DFT results

MACE-MPA-0 (machine-learned potential) predicts that Pb2ZnSnSe2Te2 in P-1, #2 has a bulk modulus of 38 GPa.
DFT (PBEsol) predicts that RbWCl6 in R-3m, #166 has a bulk modulus of 11 GPa.
DFT (PBEsol) predicts that Pb3Sn2SSe4 in I4/mmm, #139 has a bulk modulus of 56 GPa.
PET-OMat-S (machine-learned potential) gives Ta3Fe8Sn in R3m, #160 a bulk modulus of 136 GPa.
r2SCAN meta-GGA gives ordered Hf0.25Zr1.75O in Cm, #8 a bulk modulus of 167 GPa.
PET-OMat-S (machine-learned potential) gives Co5PdHfGe4 in Amm2 a bulk modulus of 167 GPa.
MACE-MPA-0 (machine-learned potential) predicts that Co2Cu3NiAl6 in Pm, #6 has a bulk modulus of 155 GPa.
DFT (PBEsol) predicts that ordered YTa0.5Nb0.5N2O in Pm, #6 has a bulk modulus of 179 GPa.
MEAM (force field) gives Co2Cu5 in Immm, #71 a bulk modulus of 158 GPa.
PET-OMat-S (machine-learned potential) predicts that ScNbCo2Sb2 in Pmn2_1, #31 has a bulk modulus of 134 GPa.
PET-MAD-S 1.6 (machine-learned potential) gives MgTl2SiSe4 in I-42m a bulk modulus of 28 GPa.
Stillinger-Weber (force field) predicts that Cd4ZnHgSe5Te in Cm has a bulk modulus of 54 GPa.
PET-OMAD-S (machine-learned potential) predicts that Sr2ScAgTe4 in P2/m, #10 has a bulk modulus of 44 GPa.
MACE-MPA-0 (machine-learned potential) gives ReW2Ni12 in I4/m, #87 a bulk modulus of 237 GPa.
r2SCAN meta-GGA predicts that Mg4In2AsPN8 in Pm, #6 has a bulk modulus of 152 GPa.
MACE-MPA-0 (machine-learned potential) gives CaCu3Si3GeO12 in R-3, #148 a bulk modulus of 232 GPa.
DFT (PBEsol) gives yttrium vanadate in I4_1/amd, #141 a bulk modulus of 138 GPa. Experimentally, YVO4 (I41/amd) has a bulk modulus of 138 GPa.
PET-OMat-S (machine-learned potential) gives In2AlAs2Sb in Cm, #8 a bulk modulus of 48 GPa.
PET-OMat-S (machine-learned potential) gives Sr3Au2Sn in P4/mmm, #123 a bulk modulus of 34 GPa.
HSE06 hybrid DFT gives ordered Mg0.25Hg0.25Zn0.5Te0.25Se0.75 in P1, #1 a bulk modulus of 52 GPa.
SOGGA predicts that NaSrAs in F-43m, #216 has a bulk modulus of 32 GPa.
PET-OMAD-S (machine-learned potential) gives HfTiAs in I4/mmm, #139 a bulk modulus of 135 GPa.
MACE-MPA-0 (machine-learned potential) predicts that Ag3CuAl3 in I4mm, #107 (remark: doubtful: it relaxed to a cell whose proportions differ from the given one's by over 8%) has a bulk modulus of 85 GPa.
DFT (PBEsol) gives MoCoGa in F-43m, #216 a bulk modulus of 204 GPa.